Task: estimate the LAK on r2SCAN geometries result for an O atom (bonded to 1 In and 2 Ga; 3.94 Å from the defect) at an O vacancy (charge +2; the missing O was bonded to 1 In and 3 Ga; nearest metals In at 2.0 Å, Ga at 2.2 Å, Ga at 2.4 Å, Ga at 2.8 Å and Ga at 3.3 Å) in amorphous In-Ga oxide (In:Ga = 1:5) (remark: such values missed their lab check; a learned potential made the glass; includes a lasting rearrangement of the glass).
Answer: NQCC C_Q for ¹⁷O 4.73 MHz